Simulation summary

According to RPBE ΔSCF on r²SCAN+rVV10 geometries, an N atom (bonded to 2 C and Si) of intact adsorbed SiH3(NiPr2) on adsorbate-free Ru(0001) (coverage 0.99 per nm²) (remark: not checked against measurements; at best metastable, as a reacted form is lower) has a core-level N 1s binding-energy shift (relative to N bonded to 2 C and Si in gaseous SiH3(NiPr2), after adding the adsorbate-free surface's work function) of -0.49 eV.
At the rev-vdW-DF2//r²SCAN+rVV10 level, the reaction EtSH → SEt* + H* (by S-H scission, opening one of the surface's Si-O bonds; EtSH = ethanethiol) on methylated a-SiO₂ slab modeling SiOCH, bearing 2.8 Si-CH₃ groups and 1.4 OH groups per nm² (1.45 nm² cell) (remark: not checked against measurements; one patch of a glass that a learned potential made; the slab may have a lower form) shows a reaction energy (from the separated reactants to the adsorbed products) of -0.15 eV.
According to B2GP-PLYP-D3(BJ)//ωB97X-D3(BJ), the gas-phase dissociative electron attachment e⁻ + IrCp(CO)(PF3) → IrCp(CO) + PF3⁻ (remark: not checked against measurements; a ground state's spin is unsure) has a thermochemical threshold energy at 0 K of 3.63 eV.
At the r²SCAN+rVV10 + spin-orbit coupling level, Se_i within the layer of freestanding monolayer WSe₂ (2H phase) under a biaxial compressive strain of 2% (remark: the same atoms are lower as another defect; such values missed their lab check) shows a transition level above valence band (+2/+1) of -0.48 eV, a transition level below conduction band (+2/+1) of 1.90 eV, a transition level relative to the vacuum level (+2/+1) of -5.50 eV, a transition level above valence band (+1/0) of 0.40 eV, a transition level below conduction band (+1/0) of 1.02 eV and a transition level relative to the vacuum level (+1/0) of -4.62 eV.
At the r²SCAN+rVV10//rev-vdW-DF2 level, the reaction Ti(CH3CH(CH3)O)3(NH)* → Ti(CH3CH(CH3)O)2(NH)* + CH3CH(CH3)O* on N/Ti-terminated TiN(100) (remark: this method puts whole depositions too far uphill) shows a reaction energy (each species adsorbed separately) of 1.04 eV.
At the RPBE-D3//r²SCAN+rVV10 level, O₂ on clean amorphous InGaZnO₄ (coverage 0.86 per nm², intact) (remark: not checked against measurements; one small patch, and a learned potential made the glass) shows an adsorption energy (negative if bound) of -0.15 eV.
According to HISS, a-Ga₂O₃ with interstitial Cl (at a site where it rests at charge -1 as a chloride ion, with Cl bonded to Ga at 2.36 Å, Ga at 2.46 Å, Ga at 2.59 Å, Fermi level at the conduction band minimum, against ½Cl2) (remark: a learned potential made the glass; not checked against measurements; one site in one model) has a formation energy (charge -1) of -1.89 eV.
According to r²SCAN, phosphorus incorporated on the oxygen sublattice in sinoite (disilicon dinitride oxide) has a Bader charge of the P atom (defect charge +3) of 0.58 e, a Bader charge of the P atom (defect charge +2) of -0.06 e, a Bader charge of the P atom (defect charge +1) of -0.82 e, a Bader charge of the P atom (defect charge 0) of -1.32 e and a Bader charge of the P atom (defect charge -1) of -1.87 e.
At the r²SCAN on r²SCAN+rVV10 geometries level, one NH3 molecule in hydrogenated amorphous silicon carbonitride (SiCN:H) with 39% H (modelled as Si36N22C28H54) (at one cell's bottleneck, in a ring of 13 Si, 10 C and 3 N atoms, centred 1.84 Å from the nearest atom of the undisturbed glass, closest contact H to H 2.01 Å) (remark: not checked against measurements; the glass is a bond-switching model) shows a barrier to permeation (highest point of the easiest path through the glass, relative to the free gas) of 0.58 eV and a barrier to diffusion (highest point of the easiest path through the glass, relative to the lowest site) of 0.88 eV.
According to r²SCAN on HSE06 geometries, a nitrogen-on-aluminum antisite defect in aluminum nitride (charge +1, spin 1/2, about Cs symmetry, nucleus: N with 1 N at 1.44 Å and 3 Al at 1.98 to 2.11 Å, 1.44 Å from the atom with the most spin) has a quadrupole coupling eQVzz/h of ¹⁴N of 5.99 MHz and a net spin on the atom (in its Voronoi cell) of 0.060 electrons.
At the ωB97M-V//PBE0-D3(BJ) level, the gas-phase reaction W(O)Et4 → W(O)Et3 + Et shows a bond dissociation enthalpy at 298 K of 172.2 kJ/mol, a Gibbs energy of reaction at 298 K and 1 bar of 103 kJ/mol, a Gibbs energy of reaction at 500 K and 1 bar of 58 kJ/mol and a Gibbs energy of reaction at 700 K and 1 bar of 13 kJ/mol.
At the transition-state theory on optB88-vdW//r²SCAN+rVV10 level, the reaction O-H* + Hf(NEtMe)4 → O-Hf(NEtMe)3* + HNEtMe (Hf(NEtMe)4 = tetrakis(ethylmethylamido)hafnium) at a full inhibitor layer of butylphosphonic acid (bound by BuPO3H2 + OH* → PC4H10O3* + H2O; 3.3 per nm²), less one molecule per cell, on a-HfO₂ with a surface OH coverage of 6.7 per nm² (1.19 nm² cell, gas at 10 Pa) (remark: not checked against measurements; one patch of a glass that a learned potential made; with estimated vibrations) shows a log10 of the net rate per site in s⁻¹, ignoring competing reactions (150 °C) of 2.6, a log10 of the net rate per site in s⁻¹, ignoring competing reactions (250 °C) of 3.4 and a log10 of the net rate per site in s⁻¹, ignoring competing reactions (350 °C) of 2.1.
At the HSE06 at r²SCAN's lattice level, the complex formed by substitutional tin and a nitrogen interstitial in silicon (charge -1, Cs symmetry) shows a mean distance from N to 3 Si neighbours (for the defect's N, 64-site cell, one k-point) of 1.747 Å.
At the r²SCAN ΔSCF level, a nitrogen interstitial in ordered Hf₀.₅Zr₀.₅O₂ (Pc, no. 7) (polar orthorhombic phase, Hf and Zr in alternate (001) planes, charge -3, on the O site with 2 Zr at 2.04 to 2.16 Å and 1 Hf at 2.13 Å, atom: N with 2 Hf at 2.07 to 2.14 Å, 2 Zr at 2.10 to 2.24 Å and 4 O at 2.32 to 2.53 Å, part of the defect) (remark: such values missed their lab check; metastable, as the same atoms form a lower defect) shows a core-level N 1s binding-energy shift (relative to N on O's site at charge -1) of -0.60 eV, an initial-state part of the N 1s shift (relative to N on O's site at charge -1) of -0.52 eV and a final-state (screening) part of the N 1s shift (relative to N on O's site at charge -1) of -0.08 eV.
At the CCSD(T)//ωB97X-D3(BJ) level, dissociative electron attachment to gas-phase AlCl(AsH₃) producing AlCl⁻ and AsH₃ (remark: not checked against measurements) shows a thermochemical threshold energy at 0 K of -0.10 eV.
At the ωB97M-V//ωB97X-D3(BJ) level, gaseous CoBr(CO)2 (name: bromodicarbonylcobalt) shows a ground-state spin multiplicity of 3.
According to r²SCAN-D4//ωB97X-D3(BJ), the gas-phase ion-pair formation e⁻ + AlEt2Cl → AlEt2⁺ + Cl⁻ + e⁻ (remark: not checked against measurements) has a thermochemical threshold energy at 0 K of 7.78 eV.
According to RPBE//rev-vdW-DF2, loss of a C atom from CH₃C* to the Pt(111) surface, leaving CH₃* + C* (remark: not checked against measurements) has a reaction energy (each species adsorbed separately) of 1.04 eV.
At the transition-state theory on r²SCAN+rVV10 level, the reaction [C4H8O]* + Mo(PhEt)2 → [C4H8O]Mo(PhEt)* + PhEt (Mo(PhEt)2 = bis(ethylbenzene)molybdenum) at a full inhibitor layer of butanal (bound by butanal → C4H8O*; 0.9 per nm²) on amorphous Si₃N₄, surface groups: 4.3 NH₂/nm² + 4.3 NH/nm² (1.16 nm² cell, gas at 10 Pa) (remark: not checked against measurements; crowded by its periodic images; from a constrained structure, not a true saddle; its edge-sharing tetrahedra may be unusually reactive; one patch of a glass that a learned potential made; the slab has a lower form; with estimated vibrations) shows a log10 of the net rate per site in s⁻¹, ignoring competing reactions (150 °C) of -17.1, a log10 of the net rate per site in s⁻¹, ignoring competing reactions (250 °C) of -14.4 and a log10 of the net rate per site in s⁻¹, ignoring competing reactions (350 °C) of -12.6.
According to harmonic transition-state theory on rev-vdW-DF2, the reaction Al(C2H5)3* → Al(C2H5)2* + C2H5* on Al-terminated θ-CuAl2(001) precovered with 1.1 dmap per nm² (1.83 nm² cell, dmap: 1-dimethylamino-2-propoxide) (remark: this method missed its lab check on clean surfaces' barriers; it may split as it lands; the saddle has no imaginary mode on a rigid slab; the saddle is mainly another motion than the bond's breaking; may be too fast, as any rise to the separated fragments isn't counted) has a log10 of the forward rate constant in s⁻¹ (200 °C) of 9.5, a log10 of the forward rate constant in s⁻¹ (300 °C) of 9.9 and a log10 of the forward rate constant in s⁻¹ (400 °C) of 10.2.
At the ωB97M-V//ωB97X-D3(BJ) level, the gas-phase dissociation SiH2(nBu)⁺ → SiH(nBu) + H⁺ (remark: not checked against measurements) shows a dissociation energy at 0 K of 9.65 eV.
According to r²SCAN, wurtzite AlN with Zn on 8.33% of the cation sites and Hf on 8.33% of the cation sites ((0001) film at -2% biaxial strain, one quasi-random Al40Zn4Hf4N48 cell, single domain) (remark: the same calculation in r2SCAN+rVV10 missed its lab check) has a piezoelectric constant d33,f of a clamped film (along its normal) of 3.60 pm/V.
According to PBE0-D3(BJ) on r²SCAN+rVV10 geometries, one CO molecule in methyl-terminated OSG (SiCOH) with Me/Si ≈ 0.33 (Si₃₀C₁₀O₅₅H₃₀ cell) (at one cell's bottleneck, centred 1.69 Å from the nearest atom of the undisturbed glass, closest contact O to H 2.41 Å) (remark: not checked against measurements; the glass is a bond-switching model; a lower site may be missing) has a barrier to diffusion (highest point of the easiest path through the glass, relative to the lowest site) of 0.77 eV.
According to GGA-PBEsol, a single layer of In₂S₃ adopting an α-In₂Se₃-type lattice (at -4% biaxial strain, in a form with sixfold metals and the middle anion moved towards a lower metal, on the polar form's lattice) (remark: not checked against measurements) has an energy relative to the polar form of -141.16 meV per 5-atom cell.
At the CCSD(T)//ωB97X-D3(BJ) level, the gas-phase dissociation HfCpH2 → HfCpH + H (remark: not checked against measurements; a ground state's spin is unsure; a structure keeps a stray imaginary mode) shows a bond dissociation energy at 0 K of 3.12 eV.
According to r²SCAN + Landauer transport, Ni at the Σ11 (113)[1-10] symmetric tilt grain boundary in fcc Cu (substituting for Cu, 3.14 solute atoms per nm²) (remark: this method missed its lab check on pure metals' clean boundaries; the solute hardly binds there; the solute's site lies off the boundary plane; may not be converged) has a specific resistance added to the clean boundary's of 0.0507 fΩ m², a specific resistance of 0.116 fΩ m², a mean electron reflection probability of 11.6 % and a Landauer conductance per area of 1.003 ×10¹⁵ S/m².
At the scalar-relativistic r²SCAN level, a neutral Mn atom interacting with a neutral Hf atom in vacuum (lowest electronic state found, spin-unrestricted) shows an expectation value of S² (1.3 Å apart) of 0.75, an expectation value of S² (1.4 Å apart) of 0.75, an expectation value of S² (1.5 Å apart) of 0.76, an expectation value of S² (1.6 Å apart) of 1.03, an expectation value of S² (1.8 Å apart) of 1.28 and an expectation value of S² (2 Å apart) of 4.35.
According to HSE06 on r²SCAN geometries, a Zn atom (bonded to 4 O; 3.20 Å from the defect) at an O vacancy (charge +2; the missing O was bonded to 1 Ga and 2 Zn; nearest metals Zn at 2.0 Å, Ga at 2.0 Å, Zn at 2.5 Å, Zn at 3.2 Å and Ga at 3.2 Å) in amorphous GaZnO_x (Ga/Zn = 1/5) (remark: such values missed their lab check; a learned potential made the glass) has a quadrupole coupling C_Q of ⁶⁷Zn of 26.0 MHz.
According to HSE06-D3(BJ)//r²SCAN+rVV10, the reaction Sc* + 3 F* + SiBr4(g) → Sc vacancy + ScF2Br(g) + SiFBr3(g) at a top Sc atom (originally bonded to 5 F) on ScF₃(100) (5-fold-coordinated site) (1.62 nm² cell) (remark: r2SCAN+rVV10 missed its lab check on which materials etch; the vacancy's form may be peculiar to r2SCAN+rVV10) has an overall reaction energy per atom removed of 5.43 eV.
At the harmonic transition-state theory on r²SCAN+rVV10//rev-vdW-DF2 level, the decomposition of surface-bound BHI to surface-bound BI and hydrogen adatom on Mo(321) (remark: the same calculation in rev-vdW-DF2 missed its lab check on barriers; a lower path, on which other bonds change too, may exist; further bonds break past the saddle) shows a log10 of the forward rate constant in s⁻¹ (200 °C) of 6.6, a log10 of the forward rate constant in s⁻¹ (300 °C) of 7.8, a log10 of the forward rate constant in s⁻¹ (400 °C) of 8.7 and a log10 of the backward rate constant in s⁻¹ (300 °C, per site at unit coverages) of 5.6.
According to ωB97M-V//ωB97X-D3(BJ), the gas-phase electron-impact dissociative ionization Ag(allyl) + e⁻ → allyl⁺ + Ag + 2e⁻ (remark: not checked against measurements) has a thermochemical threshold energy at 0 K of 9.26 eV.
According to r²SCAN+rVV10, the reaction O-H* + O-Si(SiCl3)Cl2* → (O)2Si(SiCl3)Cl* + HCl (later ligand exchange; following O-H* + Si2Cl6 → O-Si(SiCl3)Cl2* + HCl; the grafted Si is bonded to one O and two OH of the surface; SiCl3 = trichlorosilyl) on hydroxylated α-Al₂O₃(0001) surface (15.3 bridging OH nm⁻²) (1.37 nm² cell) (remark: other bonds change too; the saddle covers only part of the step) has a zero-point correction to the activation barrier of -0.08 eV.